## BaBi2ZrO6 (space group R-3)
DFT-PBEsol results
softest optical mode frequency at q = 0 (negative if unstable): 58.81 cm-1
average electronic part of the relative permittivity: 5.164
mean long-wavelength refractive index: 2.272
ne − no: -0.048

## Ag2GeSe2Te (space group Cmc21)
DFT-r2SCAN results
effective mass of electrons: 0.07 m_e

## KAlSnO4 (space group I-4)
DFT-PBEsol results
remark: without LO-TO splitting
highest Γ-point phonon frequency: 812 cm-1

## Ba2SiGeSe6 (space group C2)
DFT-HSE06 results
average volume per atom: 30.0 Å³ per atom